Relaxed structures from a DFT study of these cases:
- an N vacancy with added 2 H near the interface of Al2SiO5 on GaN(0001)
- an N vacancy near the interface of Al2SiO5 on GaN(0001)

They can include metastable forms and reference structures, such as a clean host or a free molecule. Learned potentials proposed many of the starting structures, and made any amorphous part.

A periodic cell (Al30Ga75H6N74O76Si15, charge +5), relaxed in r2SCAN:
276
Lattice="11.4785 0 0 -0.4415 11.47 0 0.5053 -0.5656 23.5528" pbc="T T T"
N 3.596 0.926 0.048
N 0.996 10.136 0.048
N 0.473 1.669 0.092
N 2.695 3.964 0.093
N 8.067 5.544 0.081
N 10.281 7.839 0.063
N 7.237 8.597 0.08
N 9.385 10.866 0.104
Ga 5.388 1.493 0.511
Ga 8.475 0.706 0.562
Ga 7.569 3.743 0.6
Ga 4.497 4.52 0.598
Ga 1.411 5.3 0.63
Ga 9.867 6.007 0.62
Ga 3.621 7.537 0.555
Ga 5.846 9.818 0.595
Ga 2.81 10.56 0.611
Ga 2.252 2.193 0.706
Ga 10.706 3.009 0.696
Ga 6.693 6.818 0.65
Ga 0.581 8.329 0.661
Ga 8.945 9.073 0.743
Ga -0.327 11.374 0.735
N 8.467 0.676 2.527
N 5.393 1.44 2.5
N 2.29 2.184 2.639
N 10.684 2.973 2.63
N 7.589 3.734 2.553
N 4.505 4.49 2.568
N 1.415 5.286 2.588
N 9.814 6.028 2.581
N 6.715 6.799 2.602
N 3.607 7.553 2.553
N 0.551 8.323 2.603
N 5.838 9.87 2.557
N 2.749 10.612 2.584
N 8.94 9.088 2.66
N -0.354 11.368 2.659
Ga 6.708 0.175 3.182
Ga 3.64 0.917 3.203
Ga 8.904 2.458 3.195
Ga 5.825 3.222 3.175
Ga 2.74 3.995 3.19
Ga 11.133 4.763 3.224
Ga 8.038 5.522 3.199
Ga 4.94 6.282 3.177
Ga 1.872 7.051 3.231
Ga 10.262 7.802 3.237
Ga 7.151 8.581 3.213
Ga 4.071 9.329 3.182
Ga 0.992 10.102 3.238
Ga 9.344 10.88 3.243
Ga 0.521 1.69 3.253
N 5.824 3.217 5.149
N 4.939 6.28 5.148
N 6.707 0.161 5.159
N 3.619 0.917 5.209
N 0.518 1.68 5.214
N 8.908 2.446 5.162
N 2.729 3.98 5.168
N 11.125 4.742 5.178
N 8.031 5.515 5.167
N 1.854 7.044 5.192
N 10.243 7.808 5.197
N 7.139 8.578 5.175
N 4.058 9.335 5.171
N 0.969 10.102 5.212
N 9.343 10.869 5.199
Ga 11.546 -0.104 5.81
Ga 8.467 0.673 5.801
Ga 5.402 1.442 5.759
Ga 2.278 2.21 5.773
Ga 10.668 2.964 5.787
Ga 7.592 3.73 5.768
Ga 4.499 4.503 5.754
Ga 1.407 5.256 5.783
Ga 9.8 6.015 5.781
Ga 6.698 6.791 5.777
Ga 3.628 7.545 5.783
Ga 0.528 8.31 5.805
Ga 8.899 9.076 5.801
Ga 5.822 9.844 5.786
Ga 2.735 10.586 5.788
N 7.594 3.721 7.744
N 4.49 4.5 7.724
N 9.812 5.997 7.74
N 11.523 -0.113 7.799
N 8.461 0.664 7.777
N 5.386 1.439 7.765
N 2.262 2.194 7.814
N 10.675 2.943 7.765
N 1.401 5.244 7.751
N 6.69 6.793 7.752
N 3.624 7.542 7.754
N 0.527 8.314 7.781
N 8.886 9.065 7.778
N 5.804 9.84 7.768
N 2.712 10.589 7.872
Ga 3.618 0.933 8.169
Ga 5.818 3.253 8.322
Ga 2.743 4.009 8.347
Ga 8.032 5.527 8.318
Ga 1.864 7.024 8.35
Ga 10.223 7.783 8.344
Ga 6.703 0.14 8.358
Ga 0.476 1.66 8.389
Ga 8.914 2.45 8.37
Ga 11.123 4.721 8.364
Ga 4.938 6.268 8.387
Ga 7.122 8.563 8.415
Ga 4.077 9.284 8.392
Ga 0.897 10.088 8.386
Ga 9.311 10.835 8.414
N 6.672 0.148 10.327
N 5.803 3.258 10.285
N 2.751 3.982 10.333
N 8.049 5.549 10.263
N 1.874 7.006 10.291
N 10.243 7.767 10.286
N 0.484 1.621 10.421
N 8.929 2.451 10.367
N 11.145 4.678 10.363
N 4.924 6.259 10.364
N 7.07 8.578 10.41
N 4.029 9.296 10.432
N 9.271 10.822 10.403
O 3.608 0.916 10.457
N 0.876 10.115 10.493
Ga 2.677 10.53 10.696
Ga 2.209 2.246 10.824
Ga 7.601 3.795 10.834
Ga 8.429 0.677 10.942
Ga 5.491 1.489 10.876
Ga 1.411 5.261 10.922
Ga 9.815 5.998 10.876
Ga 0.516 8.219 10.885
Ga 10.67 2.935 11.029
Ga 4.506 4.51 10.997
Ga 6.692 6.759 10.951
Ga 8.883 8.985 11.018
Ga 11.406 -0.117 11.102
Ga 3.591 7.468 11.096
Ga 5.784 9.869 11.065
H 9.049 8.701 12.511
O 5.556 1.796 12.727
O 2.339 2.383 12.733
O 7.631 3.836 12.685
O 9.83 5.622 12.734
O 6.802 6.367 12.749
O 0.727 7.768 12.673
O 8.259 0.996 12.843
O 5.432 10.319 12.842
H 2.006 3.29 12.903
O 4.279 4.119 12.894
O 1.274 5.164 12.875
O 3.502 7.073 12.874
O 10.866 0.164 12.964
O 11.071 2.972 13.143
H 4.437 -0.178 13.418
Al 7.17 2.297 13.375
O 3.596 0.354 13.531
Al 4.006 2.224 13.452
Al 11.146 4.727 13.525
Al 8.211 5.427 13.525
Al 2.109 6.544 13.729
O 1.261 9.974 13.806
Al 9.28 -0.001 13.891
Si 0.417 8.597 14.022
O 7.857 9.988 14.002
Al 11.385 1.461 14.063
Si 6.163 9.98 14.252
Si 4.305 4.628 14.444
Al 6.301 6.944 14.379
O 10.402 8.812 14.413
Si 2.055 11.091 14.621
O 8.072 7 14.699
O 5.771 8.517 14.75
O 1.447 0.921 14.918
O 8.776 4.478 14.901
O 5.557 5.451 14.948
Al 8.755 8.594 14.872
O 7.066 2.435 15.04
O 1.143 7.478 15.018
O 4.002 3.048 15.053
O 2.996 5.44 15.06
O 6.351 -0.35 15.336
O 10.016 0.986 15.27
O 11.266 5.183 15.277
O 3.046 10.541 15.716
Si 9.816 4.752 16.029
O 8.744 9.47 16.333
Si 6.672 2.57 16.543
Al 0.171 6.728 16.464
O 0.559 10.699 16.717
Al 1.268 0.977 16.817
O 1.645 2.865 16.768
O 10.167 3.306 16.759
O 5.302 1.707 16.874
Al 3.591 2.461 16.868
Al 3.144 5.459 16.884
Al 6.247 -0.004 17.016
O 9.81 6.104 16.966
Al 9.559 1.414 17.088
O 6.711 3.984 17.239
O 7.668 1.414 17.35
O 1.613 6.169 17.375
O 11.355 8.166 17.389
O 2.879 0.92 17.526
Al 2.977 10.688 17.453
O 3.973 4.049 17.625
O 3.997 6.855 17.621
Al 0.24 3.215 17.722
O 6.823 6.888 17.761
Si 8.372 9.72 17.842
O 11.338 1.412 17.936
Si 0.458 9.555 17.858
O 6.782 10.134 17.906
O 2.127 9.221 18.108
O 9.485 -0.209 18.197
O 4.538 10.882 18.163
Al 8.539 6.727 18.265
Si 5.427 7.002 18.538
Al 2.426 7.463 18.455
Al 5.599 4.14 18.596
O 8.741 8.437 18.731
O 9.159 2.547 19.094
O 11.322 4.172 19.072
O 11.346 10.245 19.164
Al 10.82 0.167 19.312
O 8.829 5.277 19.253
O 5.033 8.375 19.296
Al 5.611 10.059 19.303
Al 7.568 1.78 19.467
O 5.36 5.648 19.478
O 6.173 2.802 19.557
Si 9.766 4.043 19.585
O 7.18 0.126 20.049
O 2.08 6.993 20.018
O 10.668 0.93 20.937
O 5.388 10.051 21.125
O 10.145 3.72 21.188
O 1.716 -0.364 21.309
O 7.757 2.145 21.289
O 1.426 2.574 21.305
O 2.344 4.732 21.287
O 9.384 7.264 21.3
O 2.932 9.085 21.346
O 8.06 9.809 21.338
O 4.632 2.624 21.408
O 6.648 4.517 21.45
O 6.354 7.508 21.358
O 0.308 6.025 21.457
Si 2.402 6.365 21.48
O 4.038 6.712 21.492
O 0.231 8.645 21.451
Si 6.807 10.785 21.545
Si 6.242 2.974 21.57
Al 0.478 4.229 21.588
Al 5.641 5.912 21.573
Al 4.597 8.472 21.573
Al 9.481 2.128 21.703
Al 0.846 1.007 21.797
Al 3.065 3.213 21.797
Al 7.94 8.102 21.752
Si 1.512 9.6 21.822
Si 10.874 7.31 21.857
H 4.048 0.354 22.579
H 8.522 4.996 22.613
H 9.889 10.225 22.637
N 7.214 -0.332 23.286
N 6.329 2.696 23.42
N 2.311 6.522 23.37
N 9.468 1.927 23.53
N 11.677 4.164 23.51
N 4.626 8.744 23.52
N 5.466 5.721 23.55

A periodic cell (Al30Ga75H6N74O76Si15, charge +5), relaxed in r2SCAN:
276
Lattice="11.4785 0 0 -0.4415 11.47 0 0.5053 -0.5656 23.5528" pbc="T T T"
N 3.576 0.945 0.053
N 0.458 1.685 0.109
N 2.676 3.987 0.098
N 8.046 5.561 0.087
N 10.261 7.854 0.074
N 7.213 8.612 0.081
N 0.97 10.151 0.058
N 9.364 10.881 0.111
Ga 5.372 1.51 0.506
Ga 3.589 7.552 0.545
Ga 8.449 0.718 0.562
Ga 7.551 3.759 0.597
Ga 4.481 4.536 0.596
Ga 1.391 5.329 0.622
Ga 9.848 6.021 0.622
Ga 6.667 6.835 0.648
Ga 5.819 9.832 0.589
Ga 2.79 10.576 0.609
Ga 2.236 2.217 0.713
Ga 10.692 3.03 0.7
Ga 0.565 8.342 0.665
Ga 8.92 9.087 0.745
Ga -0.348 11.391 0.744
N 8.451 0.698 2.533
N 5.383 1.464 2.503
N 2.279 2.212 2.649
N 10.675 3 2.638
N 7.576 3.76 2.556
N 4.493 4.517 2.575
N 1.403 5.316 2.591
N 9.802 6.054 2.588
N 6.699 6.825 2.608
N 3.593 7.581 2.555
N 0.539 8.35 2.611
N 5.823 9.896 2.557
N 2.738 10.639 2.586
N 8.924 9.113 2.668
N -0.366 11.395 2.669
Ga 6.693 0.197 3.188
Ga 3.629 0.943 3.205
Ga 8.892 2.484 3.192
Ga 5.812 3.248 3.176
Ga 2.727 4.025 3.192
Ga 11.124 4.792 3.225
Ga 8.024 5.549 3.197
Ga 4.923 6.313 3.18
Ga 1.862 7.082 3.239
Ga 10.253 7.83 3.24
Ga 7.133 8.609 3.216
Ga 4.058 9.355 3.185
Ga 0.983 10.129 3.242
Ga 9.333 10.906 3.246
Ga 0.511 1.715 3.261
N 6.7 0.19 5.176
N 3.615 0.953 5.213
N 0.515 1.712 5.231
N 8.904 2.48 5.164
N 5.817 3.251 5.156
N 2.723 4.017 5.178
N 11.123 4.779 5.184
N 8.024 5.55 5.169
N 4.928 6.321 5.162
N 1.853 7.087 5.208
N 10.243 7.848 5.206
N 7.129 8.616 5.187
N 4.055 9.372 5.178
N 0.969 10.138 5.214
N 9.345 10.905 5.207
Ga 11.552 -0.078 5.825
Ga 8.466 0.707 5.799
Ga 5.394 1.476 5.767
Ga 2.279 2.244 5.778
Ga 10.664 3.001 5.785
Ga 7.588 3.763 5.763
Ga 4.494 4.541 5.754
Ga 1.404 5.3 5.787
Ga 9.796 6.053 5.776
Ga 6.691 6.827 5.778
Ga 3.624 7.594 5.807
Ga 0.529 8.358 5.823
Ga 8.894 9.114 5.797
Ga 5.808 9.875 5.81
Ga 2.732 10.622 5.8
N 7.594 3.757 7.742
N 4.493 4.55 7.731
N 9.813 6.045 7.736
N 11.545 -0.086 7.826
N 8.473 0.702 7.778
N 5.386 1.479 7.785
N 2.269 2.239 7.837
N 10.674 2.993 7.768
N 1.407 5.302 7.76
N 6.692 6.832 7.761
N 3.627 7.612 7.795
N 0.538 8.38 7.807
N 8.887 9.112 7.774
N 5.793 9.874 7.82
N 2.72 10.638 7.85
Ga 3.618 0.961 8.206
Ga 5.819 3.298 8.316
Ga 2.745 4.063 8.339
Ga 8.037 5.561 8.308
Ga 10.229 7.835 8.334
Ga 6.718 0.185 8.353
Ga 0.471 1.701 8.371
Ga 8.914 2.488 8.367
Ga 11.127 4.776 8.355
Ga 4.936 6.32 8.392
Ga 1.864 7.084 8.369
Ga 7.138 8.596 8.411
Ga 9.323 10.873 8.414
Ga 4.039 9.366 8.469
Ga 0.952 10.146 8.461
N 6.701 0.196 10.336
N 5.81 3.304 10.291
N 2.75 4.047 10.344
N 8.054 5.572 10.252
N 1.881 7.081 10.319
N 10.244 7.82 10.266
N 0.473 1.674 10.41
N 8.929 2.486 10.368
N 11.155 4.749 10.352
N 4.925 6.304 10.374
N 7.121 8.6 10.437
N 9.287 10.861 10.409
O 3.616 1.013 10.464
N 4.005 9.411 10.568
N 0.955 10.185 10.574
Ga 2.195 2.31 10.738
Ga 5.493 1.54 10.828
Ga 7.608 3.824 10.838
Ga 1.414 5.337 10.923
Ga 9.811 6.056 10.862
Ga 6.705 6.776 10.941
Ga 0.509 8.295 10.905
Ga 8.466 0.715 10.977
Ga 10.662 3.01 10.998
Ga 4.51 4.544 11.004
Ga 8.935 9.03 11.047
Ga 5.827 9.891 10.962
Ga 11.432 -0.09 11.075
Ga 3.6 7.527 11.111
Ga 2.704 10.68 11.186
O 0.453 7.71 12.642
H 9.252 8.829 12.553
O 7.575 3.801 12.689
O 9.773 5.628 12.704
O 6.811 6.348 12.723
O 5.552 1.588 12.751
O 2.119 2.417 12.801
H 5.908 -0.098 12.908
O 8.309 0.98 12.895
H 1.974 3.399 12.887
O 4.255 3.931 12.856
O 1.325 5.153 12.881
O 3.545 7.047 12.875
O 5.752 10.423 12.872
O 10.99 0.292 12.956
O 11.049 3.074 13.025
O 3.255 0.163 13.066
Al 3.907 1.982 13.376
Al 7.18 2.26 13.406
Al 11.134 4.811 13.473
Al 8.185 5.382 13.537
Al 0.441 1.644 13.618
Al 2.316 6.351 13.829
O 1.064 9.854 13.877
Al 9.44 0.128 14.007
Si 0.459 8.376 14.08
O 8.089 9.971 14.118
Al 6.285 6.889 14.347
Si 4.384 4.396 14.43
Si 6.414 9.959 14.358
Si 2.04 11.002 14.421
O 5.829 8.515 14.633
O 8.036 6.956 14.711
O 1.515 0.869 14.846
O 5.613 5.312 14.832
O 8.753 4.436 14.907
O 10.598 8.139 14.937
O 4.009 2.823 14.987
O 1.414 7.375 14.983
Al 8.865 8.46 15.012
O 6.995 2.425 15.055
O 3.093 5.232 15.059
O 11.214 5.223 15.208
O 6.059 11.097 15.388
O 9.921 0.919 15.474
O 3.095 10.586 15.52
Si 9.803 4.753 16.021
Al 0.089 6.763 16.333
O 8.824 9.355 16.453
Si 6.653 2.544 16.574
O 0.466 10.615 16.644
Al 1.2 0.9 16.719
O 1.638 2.801 16.701
Al 3.565 2.356 16.837
O 10.191 3.359 16.798
O 5.301 1.662 16.905
Al 3.09 5.35 16.9
O 9.768 6.135 16.933
Al 6.336 -0.011 17.066
Al 9.56 1.383 17.16
O 6.683 3.963 17.257
O 1.496 5.956 17.258
Al 3.057 10.656 17.288
O 2.833 0.821 17.428
O 7.649 1.399 17.405
O 3.954 3.948 17.598
O 3.876 6.801 17.585
O 0.236 8.015 17.607
Al 0.274 3.208 17.706
O 6.735 6.853 17.759
O 11.355 1.39 17.948
Si 0.552 9.58 17.871
Si 8.404 9.67 17.942
O 6.815 10.087 17.949
O 2.217 9.282 18.048
O 4.57 10.844 18.092
O 9.489 -0.258 18.302
Al 8.461 6.674 18.263
Al 2.088 7.409 18.308
Si 5.304 6.963 18.509
Al 5.552 4.103 18.602
O 8.723 8.354 18.807
O 9.172 2.502 19.084
O 11.358 4.107 19.113
O 8.831 5.221 19.215
O 11.402 10.244 19.165
Al 10.867 0.165 19.334
O 4.993 8.34 19.286
Al 5.573 10.004 19.286
Al 7.565 1.77 19.483
O 5.271 5.611 19.462
O 6.172 2.801 19.587
Si 9.782 4.003 19.568
O 2.046 6.979 19.934
O 7.137 0.134 20.058
O 10.675 0.927 20.959
O 5.349 10.038 21.106
O 10.126 3.719 21.188
O 1.711 -0.354 21.327
O 7.758 2.158 21.294
O 1.42 2.581 21.319
O 2.31 4.748 21.273
O 9.352 7.237 21.329
O 8.021 9.801 21.33
O 4.612 2.659 21.41
O 6.634 4.538 21.447
Si 2.35 6.39 21.419
O 6.318 7.503 21.361
O 2.875 9.038 21.358
O 0.305 6.054 21.454
O 3.994 6.709 21.473
O 0.179 8.671 21.461
Si 6.767 10.78 21.533
Si 6.232 2.991 21.551
Al 0.461 4.239 21.564
Al 5.598 5.912 21.567
Al 4.558 8.461 21.553
Al 9.477 2.126 21.714
Al 7.907 8.095 21.746
Al 0.845 1.02 21.816
Al 3.047 3.241 21.801
Si 1.477 9.604 21.831
Si 10.846 7.322 21.868
H 4.024 0.379 22.584
H 8.503 5.015 22.619
H 9.873 10.24 22.645
N 7.186 -0.325 23.277
N 6.313 2.712 23.415
N 2.285 6.541 23.362
N 9.453 1.939 23.542
N 11.657 4.182 23.504
N 5.439 5.737 23.549
N 4.6 8.758 23.511

A periodic cell (Al30Ga75H6N74O76Si15, charge +4, net moment 1 μB), relaxed in r2SCAN:
276
Lattice="11.4785 0 0 -0.4415 11.47 0 0.5053 -0.5656 23.5528" pbc="T T T"
N 3.582 0.931 0.038
N 0.981 10.145 0.049
N 0.455 1.676 0.079
N 2.673 3.973 0.079
N 8.05 5.55 0.07
N 10.265 7.842 0.062
N 7.222 8.603 0.078
N 9.373 10.873 0.094
Ga 5.375 1.507 0.494
Ga 3.6 7.542 0.538
Ga 8.468 0.717 0.556
Ga 7.548 3.749 0.585
Ga 4.478 4.521 0.579
Ga 1.386 5.306 0.606
Ga 9.852 6.008 0.606
Ga 6.676 6.822 0.629
Ga 0.565 8.335 0.647
Ga 5.83 9.822 0.59
Ga 2.8 10.563 0.597
Ga 2.234 2.202 0.686
Ga 10.69 3.019 0.678
Ga 8.933 9.081 0.73
Ga -0.342 11.386 0.724
N 8.468 0.69 2.518
N 5.389 1.457 2.479
N 7.582 3.747 2.542
N 2.279 2.2 2.617
N 10.68 2.987 2.616
N 4.495 4.497 2.552
N 1.404 5.296 2.567
N 9.808 6.039 2.571
N 6.711 6.806 2.585
N 3.601 7.566 2.557
N 0.541 8.335 2.587
N 8.939 9.103 2.649
N 5.833 9.882 2.564
N 2.746 10.623 2.581
N -0.363 11.385 2.646
Ga 6.706 0.202 3.159
Ga 3.636 0.944 3.174
Ga 0.516 1.704 3.246
Ga 8.902 2.475 3.185
Ga 5.818 3.237 3.167
Ga 2.73 4.008 3.178
Ga 11.127 4.775 3.214
Ga 8.035 5.532 3.189
Ga 4.939 6.285 3.151
Ga 1.854 7.059 3.207
Ga 10.258 7.813 3.228
Ga 7.156 8.583 3.189
Ga 4.064 9.342 3.175
Ga 0.976 10.114 3.215
Ga 9.341 10.894 3.238
N 6.72 0.206 5.131
N 8.915 2.47 5.149
N 5.827 3.236 5.139
N 4.952 6.282 5.123
N 3.626 0.962 5.157
N 0.524 1.696 5.203
N 2.729 4.003 5.152
N 11.126 4.76 5.167
N 8.035 5.535 5.157
N 1.837 7.055 5.165
N 10.251 7.827 5.189
N 7.162 8.582 5.153
N 4.063 9.358 5.227
N 0.953 10.118 5.178
N 9.344 10.888 5.194
Ga 3.612 7.503 5.712
Ga 5.891 9.889 5.706
Ga 2.693 10.668 5.722
Ga 11.548 -0.083 5.82
Ga 8.48 0.703 5.798
Ga 5.396 1.466 5.764
Ga 2.286 2.232 5.782
Ga 10.676 2.982 5.784
Ga 7.597 3.748 5.762
Ga 4.499 4.512 5.754
Ga 1.405 5.268 5.784
Ga 9.805 6.034 5.778
Ga 6.702 6.804 5.774
Ga 0.533 8.334 5.81
Ga 8.916 9.094 5.802
N 5.392 1.465 7.748
N 7.606 3.746 7.729
N 4.492 4.532 7.72
N 1.416 5.272 7.744
N 9.821 6.026 7.732
N 3.623 7.54 7.714
N 5.863 9.887 7.721
N 11.549 -0.1 7.798
N 8.481 0.69 7.77
N 2.284 2.213 7.783
N 10.689 2.97 7.75
N 6.689 6.817 7.75
N 0.547 8.344 7.777
N 8.897 9.089 7.778
Ga 4.076 9.348 7.793
N 2.712 10.646 7.775
Ga 3.633 0.961 8.294
Ga 5.828 3.284 8.316
Ga 8.044 5.548 8.317
Ga 6.72 0.195 8.357
Ga 0.502 1.687 8.383
Ga 8.932 2.479 8.373
Ga 2.744 4.019 8.362
Ga 11.137 4.747 8.363
Ga 4.94 6.29 8.409
Ga 1.864 7.048 8.371
Ga 10.243 7.81 8.352
Ga 7.136 8.581 8.412
Ga 0.947 10.115 8.442
Ga 9.334 10.862 8.421
H 3.71 9.375 9.846
N 6.685 0.189 10.329
O 3.666 1.039 10.304
N 5.83 3.311 10.265
N 2.75 4.008 10.337
N 11.156 4.715 10.34
N 8.055 5.576 10.257
N 1.89 7.032 10.309
N 10.242 7.786 10.292
N 0.504 1.654 10.378
N 8.944 2.481 10.356
N 4.913 6.286 10.383
N 7.062 8.609 10.41
N 0.888 10.111 10.45
N 9.274 10.845 10.415
Ga 7.614 3.818 10.841
N 3.953 9.357 10.837
Ga 5.474 1.547 10.852
Ga 2.238 2.27 10.874
Ga 9.824 6.013 10.879
Ga 0.52 8.251 10.898
Ga 8.456 0.717 10.979
Ga 10.699 2.965 11.017
Ga 4.502 4.512 11.018
Ga 1.421 5.277 10.95
Ga 6.692 6.773 10.951
Ga 8.897 9.01 11.027
Ga 5.803 9.92 11.021
Ga 11.444 -0.102 11.051
Ga 3.576 7.438 11.203
Ga 2.526 10.65 11.365
H 9.005 8.688 12.522
O 5.582 1.834 12.694
O 2.29 2.069 12.722
O 7.649 3.84 12.69
O 9.836 5.604 12.728
O 6.813 6.365 12.735
O 0.731 7.854 12.687
O 11.093 0.289 12.948
O 8.364 1.043 12.87
O 4.209 4.083 12.866
O 1.259 5.279 12.864
O 5.619 10.442 12.917
O 11.173 3.01 13.009
O 3.529 7.07 12.971
H 4.79 10.968 13.152
Al 7.192 2.299 13.392
Al 0.733 1.595 13.509
Al 3.967 2.069 13.483
Al 11.187 4.731 13.492
Al 8.225 5.426 13.524
O 3.873 0.294 13.764
Al 2.13 6.527 13.805
O 1.47 9.931 13.897
Al 9.513 0.178 13.964
Si 0.491 8.652 14.063
O 8.013 10.098 14.061
Si 4.278 4.587 14.414
Al 6.327 6.941 14.368
Si 6.372 10.036 14.375
O 10.482 8.931 14.458
O 8.118 7.03 14.647
O 5.89 8.56 14.693
Si 2.323 11.046 14.695
O 8.695 4.499 14.946
O 5.532 5.45 14.887
Al 8.836 8.618 14.86
O 1.608 0.835 14.951
O 3.976 3.03 15.039
O 7.02 2.42 15.059
O 2.989 5.413 15.079
O 1.118 7.459 15.059
O 11.222 5.164 15.247
O 6.425 -0.341 15.432
O 9.858 0.889 15.495
O 3.087 10.406 15.922
Si 9.786 4.755 16.028
O 8.75 9.273 16.426
Al 0.149 6.663 16.469
Si 6.594 2.558 16.552
O 1.583 2.825 16.723
Al 1.171 0.902 16.754
Al 3.493 2.433 16.843
O 10.118 3.363 16.832
O 0.426 10.621 16.773
O 5.225 1.692 16.874
Al 3.116 5.426 16.903
O 9.807 6.157 16.938
Al 6.22 0.016 17.094
Al 9.49 1.363 17.131
O 6.631 3.973 17.25
O 7.569 1.42 17.446
O 1.531 5.967 17.365
O 2.778 0.903 17.558
O 3.914 4.007 17.643
O 3.868 6.875 17.641
Al 2.992 10.728 17.614
Al 11.691 3.19 17.72
O 0.227 8.011 17.651
O 6.723 6.88 17.766
Si 8.337 9.668 17.891
O 6.745 10.089 17.924
O 11.292 1.39 17.965
Si 0.481 9.576 17.982
Al 8.455 6.714 18.247
O 9.418 -0.255 18.251
O 2.132 9.331 18.315
O 4.551 10.975 18.305
Al 2.1 7.453 18.391
Si 5.309 7.004 18.538
Al 5.522 4.122 18.603
O 8.677 8.39 18.813
O 9.133 2.518 19.122
O 11.326 4.114 19.124
O 8.813 5.251 19.198
O 11.237 10.2 19.248
Al 10.77 0.169 19.318
O 5.008 8.374 19.346
Al 5.615 10.044 19.344
Al 7.529 1.769 19.458
O 5.282 5.637 19.48
O 6.145 2.815 19.594
Si 9.744 4.021 19.571
O 2.042 6.993 20.003
O 7.181 0.116 20.074
O 10.64 0.931 20.952
O 10.091 3.735 21.193
O 5.387 10.049 21.16
O 1.704 -0.362 21.307
O 7.724 2.14 21.293
O 1.401 2.573 21.294
O 2.315 4.735 21.27
O 9.363 7.244 21.313
O 4.599 2.63 21.412
O 6.629 4.526 21.448
O 6.337 7.497 21.366
O 2.916 9.083 21.366
O 8.056 9.806 21.36
Si 6.217 2.98 21.536
Al 0.444 4.226 21.537
O 0.281 6.024 21.451
Si 2.373 6.369 21.453
O 4.008 6.711 21.49
Al 4.581 8.464 21.541
O 0.217 8.641 21.462
Al 5.609 5.909 21.552
Si 6.805 10.786 21.563
Al 9.449 2.132 21.69
Al 7.922 8.096 21.741
Al 0.821 1.007 21.783
Al 3.033 3.219 21.784
Si 1.496 9.602 21.821
Si 10.855 7.307 21.856
H 4.034 0.357 22.57
H 8.512 4.998 22.602
H 9.873 10.235 22.627
N 7.206 -0.327 23.299
N 6.308 2.706 23.406
N 2.289 6.527 23.359
N 9.449 1.936 23.522
N 11.657 4.168 23.485
N 5.444 5.725 23.544
N 4.613 8.745 23.516
